Simulation summary

compound, space group, case, method, remark, result
Ru3ScTi2 (101) surface, #123, film thickness 11.7 Å, mBEEF, -, work function Φ 3.67 eV
Hf6RuIn2, P-62m, -, DFT (PBEsol), -, DOS within ~0.4 eV of E_F 1.015 states/eV per atom
NbW3Al2N6, R3, -, PBEsol+SOC, doubtful: it includes the strain energy of another functional's geometry, E_f -0.66 eV/atom
LaIr2Ge2, P4/nmm, "(100) surface, 6.4 Å film", optB88-vdW, -, DOS within ~0.2 eV of E_F 0.528 states/eV per atom